DFT results

Formula, Space group, Functional, Result
LiGeCl3(10-10), "R3c, rhombohedral", r2SCAN+rVV10, surface energy σ 0.24 J m-2
GaRuO4, "P2/c, monoclinic", r2SCAN, modulus of elasticity in shear 106 GPa; Young modulus 274 GPa